{"formula": "amorphous HfO2 bearing 6.7 OH per nm², with adsorbed HBr", "case": "coverage 0.84 per nm², intact", "xc": "r2SCAN+rVV10", "remark": "one small patch, and a learned potential made the glass; at best metastable, as a reacted form is lower in r2SCAN+rVV10", "shortest interfacial Br-Hf bond, adsorbate Br to substrate Hf [Å]": 3.46, "largest adsorption-induced change in Br-H bond length [Å]": 0.006}
{"formula": "adsorbed SiHBr2 on the silicon-terminated (210) surface of HfSi (indexed with b < c < a)", "xc": "rev-vdW-DF2", "remark": "some starts fell apart, so it may be short-lived", "nearest-neighbour Br_ads–Hf_surf distance [Å]": 2.75, "nearest-neighbour Si_ads–Hf_surf distance [Å]": 2.62, "maximum Br-Si bond length within the adsorbate [Å]": 2.49, "d(Si–H) in the adsorbate [Å]": 1.51}